Calculated properties

| formula | case | theory | remark | activation energy E_a [eV] | maximum energy increase from any state to any later state along the reaction path, counting desorption [eV] |
|---|---|---|---|---|---|
| germanium (100) surface in the 2×1 reconstruction with one hydrogen atom at each end of every dimer | etch step (*Ge)GeCl3 → *GeCl + GeCl2(g) (GeCl2 leaving; once the site has reacted with 2 HCl), A_cell = 1.28 nm² | rev-vdW-DF2//r²SCAN+rVV10 | r2SCAN+rVV10 missed its lab check on barriers | 0.56 | 0.91 |